Calculated properties

We ran HSE06 on trigonal SrMg2P2O8 (P-3, no. 147) and found that its formation energy per atom is -2.84 eV atom⁻¹.
When the (11-20) face of rhombohedral CdInSbSe (R3m, no. 160) (9.0 Å thick film) is calculated with r2SCAN, the valence band maximum below the vacuum level is 5.32 eV.